Task: estimate the HSE06 hybrid DFT result for HfNb5Pd4Al6 [Amm2].
Answer: calculated band gap 0.00 eV

Task: estimate the HSE06 hybrid DFT result for the (11-20) surface of NiAgF2 [R-3m] (4.4 Å film).
Answer: calculated band gap 0.00 eV

Task: estimate the DFT (PBEsol) result for ordered Hf2Zr1.5Ti1.5Cu [R-3m, #166].
Answer: calculated band gap 0.00 eV

Q: What does HSE06 hybrid DFT give for ordered PbGe4Se1.5S0.5Te3 [Cm, #8]?
A: The calculated band gap is 0.79 eV.

Task: estimate the DFT (PBEsol) result for a (100)-oriented surface of ordered Mg0.4Zn0.6S [Imm2, #44] (d_slab = 5.8 Å).
Answer: calculated band gap 2.74 eV

Task: estimate the HSE06 hybrid DFT result for Ru3Rh2CoAl6 [Immm, #71].
Answer: calculated band gap 0.00 eV

Q: What does HSE06 hybrid DFT give for PdCu8 [I4/mmm, #139]?
A: The calculated band gap is 0.00 eV.

Q: What does r2SCAN meta-GGA give for a (11-20)-oriented surface of HfNbCSn [P-3m1, #164] (d_slab = 6.5 Å)?
A: The calculated band gap is 0.00 eV.